Crystal	System	Method	Remark	0 K emission peak width (FWHM) for capture of a CBM electron by the -1 charge state [eV]
monoclinic hafnium oxide	Au_Hf, net spin 0 μB at charge -1 and 1 μB at charge -2	DD-r2SCAN	such values missed their lab check	0.62